DFT results

V2P5O16 (P2/c, No. 13)
functional: r2SCAN+U
spontaneous magnetization: 0.11 T
electron spin polarisation at εF: 100 %

trivanadium heptoxide (C2/c, No. 15)
functional: r2SCAN+U
C46: -8.5 GPa

IrNiHfSc (F-43m, No. 216)
functional: r²SCAN
compression modulus: 164 GPa

Ta3Ti2Ge3 (P63/mcm, No. 193)
functional: r²SCAN
lightness (L*): 78
CIE a*: -5
CIELAB b*: 5
chroma C*: 7

InTlSiF6 (P3m1, No. 156)
functional: r²SCAN
E above hull: 10 meV/atom
atomisation energy per atom: 4.41 eV per atom
D_calc: 5.47 g/cm3
formation energy per atom including spin-orbit coupling: -2.780 eV per atom

La2Pt4Al3Sn (P-4m2)
functional: r²SCAN
computed electronic band gap: 0.00 eV

Pt5CoNb2 (Amm2, No. 38)
functional: r²SCAN
electric field gradient (EFG) Vzz at cobalt nuclei: -1.93 ×10²¹ V/m²
electric field gradient asymmetry η at the cobalt nucleus: 0.08
modulus of the cobalt nuclear quadrupole coupling e²Qq/h: 19.6 MHz
highest nuclear quadrupole resonance frequency of cobalt: 4.20 MHz

BiRb2Cs4As (P-6m2, No. 187)
functional: r2SCAN+rVV10
average Cs Bader charge: 0.62 e
average Rb Bader charge: 0.66 e
average Bi Bader charge: -1.87 e
average As Bader charge: -1.92 e

Fe8La4Ca3Ba9O30 (P1, No. 1)
functional: r2SCAN+U
pressure coefficient of the band gap dE_g/dP: -15.4 meV/GPa
computed dE_g/d ln V: 1.52 eV
normalized volume derivative of the magnetic moment, (V/M)(dM/dV): 0.07
B: 98.5 GPa

NbSeS (P-6m2, No. 187)
functional: r2SCAN+rVV10
spectral reflectance R(λ) at 450 nm: 39 %
spectral reflectance R(λ) at 550 nm: 33 %
spectral reflectance R(λ) at 633 nm: 31 %
spectral reflectance R(λ) at 650 nm: 31 %

AgFe2Ti3 (P4/mmm, No. 123)
functional: r²SCAN
largest sphere-integrated spin magnetic moment: 1.70 Bohr magnetons

CeLi2CsBr6 (R-3, No. 148)
functional: HSE
computed electronic band gap: 4.83 eV